Simulation summary

Crystal, Space group, Case, Functional, Remark, Result
Mo, Im-3m, "ordered alloy with Cd on 1 of 16 Mo sites, neutral Mo15Cd cell of symmetry Pm-3m", GGA-PBEsol, -, average lattice parameter a referred to the host unit cell 3.144 angstrom
"AlH(CH3)2_ad → AlH(CH3)_ad + CH3_ad on Ru-precovered RuAl(100) (Al-term., 22.3 Ru_ad/nm²)", -, surface cell area 1.07 nm², harmonic transition-state theory on optB88-vdW//rev-vdW-DF2, the same calculation in rev-vdW-DF2 missed its lab check on clean surfaces' barriers; a bond is so stretched that an adsorbate may be little more than its pieces; the program warned about an electronic state; the surface itself rearranges; the layer rearranges into a lower form than its reference; the layer has a lower arrangement that the search missed; the layer is metastable; further bonds break past the saddle, log10 of the reverse reaction rate per site in s⁻¹ at unit coverages and 300 °C 7.5
"OH-terminated m-HfO2(-111) (terminal OH: 2.3 nm⁻², bridging OH: 2.3 nm⁻²)", -, "W atom (in Cl4W; bonded to 4 Cl, and to 2 O of the surface) of the adsorbed product of the step O-H* + WCl5 → O-WCl4* + HCl, adsorbed at a surface density of 0.76 × 10¹⁴ per cm²", HSE06 ΔSCF on r2SCAN+rVV10 geometries, not checked against measurements; the product may have lower forms; about the mean of a spin-split line; less sure for a transition metal in a compound, shift in W 4f7/2 core ionisation energy relative to tungsten attached to 6 F in WF6 gas -6.60 eV
ZrB2, P6/mmm, "cleavage fracture on (10-10) planes, AlB2 structure, stepped cut, in-plane cell dimensions 3.17 Å × 7.10 Å", PBEsol on rescaled r2SCAN geometries, not checked against measurements; may be of another magnetic state, "relaxed W_sep (two-surface total, lowest-energy r2SCAN geometry found) 7.89 J m-2"